Calculated properties

Compound; Symmetry; Case; Method; Remark; Result
*CH3CH(CH2)OH → *CH3C(CH2)OH + *H over Ru(0001); -; -; RPBE//rev-vdW-DF2; not checked against measurements; ΔE_rxn (species adsorbed separately) -0.18 eV
iridium (Ir); Fm-3m; CTB on (111), ε∥ = −2% (biaxial, in-plane, tension positive); PBEsol on r²SCAN geometries; not checked against measurements; planar fault energy 189 mJ/m²
formation of the SbF3⁺/F⁻ ion pair in electron collisions with free SbF4 molecules; -; -; ωB97M-V//ωB97X-D3(BJ); not checked against measurements; 0 K thermochemical threshold energy 10.30 eV
amorphous-phase AlF3; -; reaction Al(hfac)* + F* + Hhfac(g) → Al(hfac)2* + HF(g) at a top Al atom (originally bonded to 5 F), 1.39 nm² slab cell; RPBE//r²SCAN+rVV10; "not checked against measurements; crowded by its periodic images; one site of one small amorphous model"; ΔE_uptake of the ligand 0.82 eV